DFT results

Calculations on the reaction H2S(g) → S(surface) + H2(g) on initially bare Ir(111), after adsorbing 5.2 S per nm² (0.76 nm² cell) with rev-vdW-DF2//r2SCAN+rVV10 (remark: r2SCAN+rVV10 missed its lab check) yield a coverage-averaged reaction energy, 0 → this coverage of -2.24 eV.
With ωB97X-D3(BJ), we obtain for MoOCl4 + SiH2Cl2 → MoH(O)Cl3 + SiHCl3 (gas-phase ligand exchange) a molar activation entropy from infinitely separated reactants along the singlet reaction path at 1 bar and 298 K of -175.4 J/(mol K) and a ΔZPVE from the separated reactants to the singlet TS of 4.6 kJ mol⁻¹.